DFT results

| crystal | space group | system | functional | remark | result |
|---|---|---|---|---|---|
| BaLi2SnSe4 | P-42c | - | PBE | - | m$_{e}$* 0.22 m₀ |
| BaTiO$_{2}$S | Pm | uniaxial strain ε = -0.8% along [010] | r2SCAN | - | hole conductivity effective mass (directional harmonic mean) 0.724 m₀ |
| Cu2Pt | Immm | - | PET-OMat-S (machine-learned potential) | - | formation energy -0.12 eV per atom |
| PbSn3O4 | - | sheet | PBEsol | - | computed direct gap E$_{g}$,dir 2.732 eV |
| ScAlO3 perovskite | Pnma | -1.2% biaxial strain in the (001) plane | PET-MAD-S 1.6 (machine-learned potential) | - | strain energy 3.687 meV per atom; average in-plane stress (σ$_{xx}$ + σ$_{yy}$)/2 (tensile > 0) -5.396 GPa |
| GeInSb$_{3}$S$_{7}$ | P3m1 | in the unit cell of GeBiSb$_{3}$S$_{7}$ | rVV10 | doubtful | hole conductivity effective mass (directional harmonic mean) 1.559 m₀ |
| KScAg$_{4}$O$_{4}$ | I$\bar{4}$m2 | under 5 GPa pressure | r2SCAN | - | volume strain ε$_{V}$ -6.351 % |
| Cd$_{5}$S$_{2}$SeTe$_{2}$ | I$\bar{4}$m2 | - | PBE | - | density ρ 5.205 g cm⁻³; nearest-neighbor distance averaged over all atoms 2.684 Å; lattice parameter a 4.442 Å; unit cell dimension c 31.06 Å; average of the 4 shortest interatomic distances from the Cd site 2.714 Å |
| AlGaPAs | Pmc2$_{1}$ | under 2 GPa pressure | GW (G0W0@PBE) | - | computed direct gap E$_{g}$,dir 2.034 eV |
| AgGaSeTe | Fmmm | - | MACE-MPA-0 (machine-learned potential) | - | volume 25.1 Å^3/atom |
| Ge$_{5}$SiN$_{8}$ | F$\bar{4}$3m | - | LDA | - | formation energy -0.57 eV per atom |
| ErNbMo$_{4}$ | F$\bar{4}$3m | uniaxial strain ε = -1% along [110] | PBEsol | - | volume 17.7 Å^3/atom |